DFT results

r2SCAN+rVV10 run on amorphous Si2N2O with 1.7 NH2, 3.4 OH and 3.4 NH per nm², Hf atom (bonded to 4 F, and to 2 N of the surface) of intact adsorbed HfF4, coverage 0.85 per nm² (remark: one small patch, and a learned potential made the glass; the surface is metastable, as it has a lower form) finished: shortest bond length Hf-F = 1.91 Å, longest bond length Hf-F = 1.98 Å, bond length Hf-N (to the surface) = 2.41 Å, height above the adsorbate-free surface's top heavy atom = 1.2 Å